Calculated properties

At the ωB97M-V/C-PCM//B3LYP-D4 level, the aqueous cleavage of the Si-O bond of Si(OSiH3)(OH)2-OSiH3 (a cluster model of SiO2) by HF with H3PO4 (3 further explicit waters, etchant at 1 mol/L, its parts already together, associative path) (remark: this method missed its lab check) shows a Gibbs energy of the product complex relative to the separated reactants (25 °C) of 16.7 kJ/mol. According to HISS, Ga-site Ti near the a-Al2O3/a-InGa3Zn2O8 interface (0.4 Å into the amorphous InGa3Zn2O8 from interface 1, at a site bonded to 4 O) (remark: one site in one model; shallow levels aren't counted) has a stable charge across the gap of amorphous InGa3Zn2O8 of 1 e. According to DFT-r2SCAN, a Ga atom (bonded to 5 O; to 4 O without the defect; 2.47 Å from the defect) at interstitial H (charge +1; as a hydroxyl; nearest metals Ga at 2.5 Å, Ga at 2.6 Å, In at 2.8 Å, Ga at 2.8 Å and In at 2.9 Å) in amorphous In-Ga mixed oxide with a molar In-to-Ga ratio of 1:5 (remark: not checked against measurements; a learned potential made the glass; without the cell's charged background, about 0.2 eV higher per unit of positive charge; with the core hole its sign may differ) has an initial-state Ga 1s binding-energy shift (relative to its element's mean in the defect-free film) of 0.27 eV and an initial-state Ga 1s binding-energy shift (relative to the same atom without the defect) of 0.38 eV. According to r2SCAN with a full core hole, the O atom (of those within 4 Å) whose 1s level changes most at an O vacancy (charge +2) in amorphous multicomponent oxide with In, Ga and Zn cations in a mole ratio of 1:1:4 (remark: such values missed their lab check; a learned potential made the glass; some sites include a lasting rearrangement of the glass) has a scatter (1σ) of the shift of the centroid of the O K-edge absorption (over 24 sites) of 0.26 eV, a shift of the centroid of the O K-edge absorption (relative to the same atom without the defect, mean over the 4 sites where it's bonded to 1 Ga and 3 Zn) of -0.26 eV, a shift of the centroid of the O K-edge absorption (relative to the same atom without the defect, mean over the 5 sites where it's bonded to 1 In, 1 Ga and 1 Zn) of -0.01 eV and a shift of the centroid of the O K-edge absorption (relative to the same atom without the defect, mean over the 4 sites where it's bonded to 4 Zn) of -0.03 eV. At the DD-RSH-CAM level, Gd on Pb's site in Pb2ZrTiO6 in R3m (on the 3a site with 9 O neighbours at a mean 2.77 Å) (remark: this charge state isn't settled) shows a distance from the Gd atom to its nearest neighbour, O (charge +1) of 2.37 Å, a displacement of the Gd atom from the lattice site (charge +1) of 0.02 Å, a distance from the Gd atom to its nearest neighbour, O (charge 0) of 2.31 Å and a displacement of the Gd atom from the lattice site (charge 0) of 0.07 Å. At the ωB97M-V/SMD//B3LYP-D4 with no outer waters level, TeO2(C6H4O2)(OH)2²⁻ (aq) (octahedral, singlet, ligand bound by 2 phenolic O; ligand, in any protonation state: catecholate) shows an intrinsic atomic orbital charge on Te of 2.71 e, an intrinsic atomic orbital charge on the catecholate ligand of -1.21 e, a mean intrinsic atomic orbital charge per hydroxide ligand of -0.55 e, a mean intrinsic atomic orbital charge per oxo ligand of -1.2 e and an intrinsic atomic orbital charge on the most positive H of 0.394 e. At the r2SCAN on HSE06 geometries level, a Si atom occupying an Y lattice site complexed with a N atom occupying an O lattice site in C-type yttrium(III) oxide (charge +3, spin 1/2, on the Y site with 6 O at a mean 2.28 Å, about C1 symmetry, nucleus: N with 1 O at 1.38 Å, 1 Si at 1.81 Å and 1 Y at 2.48 Å, part of the defect and with the most spin) (remark: in a test radical the isotropic part was over 25% off the all-electron value) shows an isotropic ¹⁴N hyperfine coupling a of 55.6 MHz and an axial ¹⁴N hyperfine coupling b (A∥ = a + 2b) of 39.0 MHz. According to r2SCAN on r2SCAN+rVV10 geometries, a C atom (bonded to H and 2 C; one of 3 alike) of intact adsorbed pyridine on bare Cu2O(111) (coverage 0.81 per nm²) (remark: another termination may be more stable; the surface is metastable, as it has a lower form; includes a rearrangement of the slab; less sure, as electrons probably drifted into a level that the hole pulls down) has a Bader charge of C (with the core hole, counting its charge) of -1.24 e and an adsorbate's gain of Bader electrons with the core hole (which overstates the charge transfer) of 0.29. At the DFT-r2SCAN level, a La atom occupying an In lattice site in InAl3As4 in P-43m (an ordered alloy) shows a unpaired electrons (charge +1) of 1 and a unpaired electrons (charge 0) of 0.0. At the r2SCAN+rVV10//rev-vdW-DF2 level, MoCl5 on B-precovered Mo(321) (16.2 B/nm²) (1.11 nm² cell) (remark: the same calculation in rev-vdW-DF2 missed its lab check on clean surfaces; it may split as it lands; the search may have missed a lower arrangement of the layer) shows an adsorption energy (negative if bound) of -4.28 eV. At the DFT-HSE06 level, interstitial O complexed with a Ti atom occupying a Zr lattice site in monoclinic zirconium oxide (charge -1, spin 1/2, about C1 symmetry, nucleus: Zr with 8 O at 2.07 to 2.36 Å, 2.2 Å from the atom with the most spin) (remark: this charge is never the stable one; the isotropic part lacks core polarization) shows an axial ⁹¹Zr hyperfine coupling b (A∥ = a + 2b) of 0.55 MHz. According to DFT-r2SCAN, an Os atom occupying a Ge lattice site in tetragonal germanium oxide (net spin 3 μB at charge +1 and 2 μB at charge 0) (remark: the spin is unsure; this method missed its lab check) has a transition level above valence band (+1/0) of 0.96 eV and a transition level below conduction band (+1/0) of 1.54 eV.